Simulation summary

With HSE06, we obtain for La incorporated on the Sc sublattice (La_{Sc}) (13-fold site) in Sc5P4O [#79] (substitution level 1/15) a DOS within ~0.4 eV of EF of 0.175 states/eV per atom.

With HLE17, we obtain for a neutral Y vacancy in YZr2Ni9 [P4/mmm] (48-atom cell) (remark: doubtful) a DOS within ~0.4 eV of EF of 0.503 states/eV per atom.

Calculations on Ta6WC7 [#2] with optPBE-vdW yield a DOS within ~0.4 eV of EF of 0.347 states/eV per atom.

Calculations on RuCo3NiAg3 [#1] with r2SCAN yield a DOS within ~0.4 eV of EF of 0.784 states/eV per atom, a spin polarisation near the Fermi level of -57.96 % and a largest local magnetic moment (spin contribution) of 2.067 μ_B.

Calculations on Ti incorporated on the Hf sublattice (Ti_{Hf}) in ordered Hf0.5Zr0.5As0.5P0.5 [#164] (substitution level 1/8) with HSE06 yield a DOS within ~0.4 eV of EF of 0.222 states/eV per atom.

With r2SCAN, we obtain for Ni substituting for Cu in Hf3Cu [P4/mmm] (1 in 8) a DOS within ~0.4 eV of EF of 0.864 states/eV per atom.

With HSE06, we obtain for Au incorporated on the Hf sublattice (Au_{Hf}) in NaCl-type hafnium carbide (substitution level 1/16) a DOS within ~0.4 eV of EF of 0.132 states/eV per atom.

Calculations on Ge incorporated on the Si sublattice (Ge_{Si}) (next to 6 Ti and 3 Zr) in ZrTiSi [#157] (substitution level 1/9) with PBEsol yield a DOS within ~0.4 eV of EF of 0.793 states/eV per atom.

With r2SCAN+SOC, we obtain for CaPd2Zn2 [#139] a DOS within ~0.4 eV of EF of 0.316 states/eV per atom.

With LDA, we obtain for V substituting for Sn in Au5Sn [R32] (1 in 4) (remark: doubtful: the run may have ended in a false, metastable or unconverged electronic or spin state) a DOS within ~0.4 eV of EF of 0.507 states/eV per atom, a total spin moment ms of the cell of 0.002 μ_B and a largest local magnetic moment (spin contribution) of 0.001 μ_B.

With WC, we obtain for ordered BaMgAl0.5Ga0.5 [#74] a DOS within ~0.4 eV of EF of 0.726 states/eV per atom.

With mBEEF, we obtain for ordered Zr0.5Ti0.5N [#164] a DOS within ~0.4 eV of EF of 0.368 states/eV per atom.

Calculations on Pb incorporated on the Si sublattice (Pb_{Si}) in Ba2Pt5Si [#107] (substitution level 1/4) with rev-vdW-DF2 yield a DOS within ~0.4 eV of EF of 0.394 states/eV per atom.

Calculations on Pt2SSe2Te [Pm] with r2SCAN yield a DOS within ~0.4 eV of EF of 0.231 states/eV per atom.

With PBEsol, we obtain for Au2InSn3 [#187] a DOS within ~0.4 eV of EF of 0.449 states/eV per atom.

With HSE06, we obtain for Sr substituting for Nb in β-Nb2C [P-31m] (1 in 18) a DOS within ~0.4 eV of EF of 0.418 states/eV per atom.

With r2SCAN+D3(BJ), we obtain for H substituting for O (next to 1 Cu) in Ca2CuO3 [Immm] (6.67% H) a DOS within ~0.4 eV of EF of 0.171 states/eV per atom.

With r2SCAN+SOC, we obtain for Sn incorporated on the Al sublattice (Sn_{Al}) in Pt2PdAl [#69] (substitution level 1/8) a DOS within ~0.4 eV of EF of 0.532 states/eV per atom.

With r2SCAN, we obtain for a neutral In-on-Pt antisite in Rh2PtIn [I4/mmm] (32-atom cell) a DOS within ~0.4 eV of EF of 0.921 states/eV per atom.

Calculations on La2AsTe [R-3m] with rMS-RPBEl yield a DOS within ~0.4 eV of EF of 0.413 states/eV per atom.

Calculations on Al substituting for Si (12-fold site) in Ti10Si7 [P-31m] (1 in 14) with HSE12s yield a DOS within ~0.4 eV of EF of 0.556 states/eV per atom.

With HSE06, we obtain for Ni6MnFe5 [#8] a DOS within ~0.4 eV of EF of 0.313 states/eV per atom, a spin polarisation near the Fermi level of -27.59 % and a largest local magnetic moment (spin contribution) of 3.767 μ_B.

Calculations on neutral antisite Zr on the Au sublattice (Zr_{Au}) (site 1 of 2) in ordered Zr1.5Ti1.5Au [#25] (32-site supercell) with BEEF-vdW yield a DOS within ~0.4 eV of EF of 1.237 states/eV per atom.

With WC, we obtain for Mg incorporated on the Fe sublattice (Mg_{Fe}) in L12 FePt3 [#221] (substitution level 1/8) (remark: not the ground state) a DOS within ~0.4 eV of EF of 0.987 states/eV per atom, a spin polarisation near the Fermi level of -31.83 %, a total spin moment ms of the cell of 29.36 μ_B and a largest local magnetic moment (spin contribution) of 3.228 μ_B.

With HSE06, we obtain for Te incorporated on the Se sublattice (Te_{Se}) in TiSnS3Se [#44] (substitution level 1/6) a DOS within ~0.4 eV of EF of 0.059 states/eV per atom.

Calculations on Cr substituting for Ti in TiPdGe [P31m] (1 in 9) with r2SCAN+rVV10 yield a DOS within ~0.4 eV of EF of 0.599 states/eV per atom, a spin polarisation near the Fermi level of 5.59 %, a total spin moment ms of the cell of 1.948 μ_B and a largest local magnetic moment (spin contribution) of 3.564 μ_B.

Calculations on HfZrC2 [P3m1] with LDA yield a DOS within ~0.4 eV of EF of 0.155 states/eV per atom.

With PBEsol, we obtain for Rh incorporated on the Sn sublattice (Rh_{Sn}) in NiAs-type SnCu [#194] (substitution level 1/16) a DOS within ~0.4 eV of EF of 0.375 states/eV per atom.

Calculations on a neutral Pd-site vacancy (V_{Pd}) (site 4 of 4) in Zr2Pd9Cu [#123] (24-site supercell) with r2SCAN yield a DOS within ~0.4 eV of EF of 0.545 states/eV per atom.

With PBEsol, we obtain for Nb incorporated on the Ti sublattice (Nb_{Ti}) in TiMnFe4 [#216] (substitution level 1/4) a DOS within ~0.4 eV of EF of 0.958 states/eV per atom, a spin polarisation near the Fermi level of 7.92 %, a total spin moment ms of the cell of 39.33 μ_B and a largest local magnetic moment (spin contribution) of 3.272 μ_B.

Calculations on V2Te [#129] with r2SCAN+D3(BJ) yield a DOS within ~0.4 eV of EF of 0.765 states/eV per atom.

Calculations on BaSrPdAg [#216] with r2SCAN+SOC yield a DOS within ~0.4 eV of EF of 0.518 states/eV per atom.